CAM-B3LYP predicts that Ag₄K₄Rb₄As₃P (Cm) (remark: doubtful: it includes the strain energy of another functional's geometry) has a RbKAgP–RbKAgAs mixing energy (P21/m endmembers as reference) of 0.550 meV atom⁻¹.